DFT results

SOGGA gives La2 Mg1 Y1 (P4mm, tetragonal) (biaxial ε∥ = +0.8%, (001) plane) (remark: without LO-TO splitting) a highest zone-center phonon frequency of 208 cm-1.
PBEsol gives aluminum niobate (I4_1md, tetragonal) a hole mass (harmonic mean over directions) of 1.779 m_e, a shear modulus (Hill average) of 109.2 GPa, a Young's modulus (Hill average) of 281.1 GPa, an elastic constant C11 of 422.6 GPa and an elastic constant C12 of 47.82 GPa.